{"compound": "amorphous form of InGaZnO4", "system": "Ga atom (with a share of the trapped electrons; neighbours O at 1.89, 1.90 and 1.91 Å; nearest metal Zn at 2.56 Å; 1.7 Å from the defect) at an O vacancy (charge 0; the missing O was bonded to 1 In, 1 Ga and 1 Zn; nearest metals Ga at 1.7 Å, Zn at 1.8 Å, In at 2.4 Å, Zn at 3.2 Å and In at 3.4 Å)", "method": "LAK on r²SCAN geometries", "remark": "such values missed their lab check; a learned potential made the glass; the sign means little, as η is near 1", "quadrupole coupling C_Q of ⁷¹Ga [MHz]": 17.8, "field-gradient asymmetry η": 0.94}